DFT results

Compound & Space group & System & Theory & Result \\
\hline
K3Cu3P2 & R-3m & - & r²SCAN & net moment 0.00 μB per atom \\
BaAuTeF & Cmme & - & r2SCAN+rVV10 & net moment 0.00 μB per atom \\
tetragonal Th₂Rh & I4/mcm & - & r2SCAN+rVV10 & energy of formation -0.58 eV per atom \\
monoclinic Mn₂As₂O₇ & C2/m & - & HSE06 & calculated band gap 3.34 eV \\
Ni3CoO4 & I4/mmm & - & r2SCAN+U & largest atomic moment 2.58 μB; magnetisation 0.00 T; lead of parallel spins over the best other order -98 meV per magnetic atom \\
tetragonal KTl₂F₃ & I4/mmm & - & the Bethe-Salpeter equation (on r2SCAN's bands) & binding energy of the lowest singlet exciton by the Bethe-Salpeter equation 0.596 eV; height of the first bright exciton above the lowest singlet 0.000 meV; total oscillator strength of the first bright exciton 5.35 per nm³ \\
tetragonal Sr(PF₆)Cl & P4/nmm & gap: G0W0 & the Bethe-Salpeter equation (on r2SCAN's bands, from G0W0's gap) & calculated photon energy of the first bright exciton (counted from G0W0's gap) 9.05 eV \\
monoclinic GaCrS₂ & Cm & - & r2SCAN+rVV10 & density 3.95 g/cm³; cohesive energy 3.94 eV/atom \\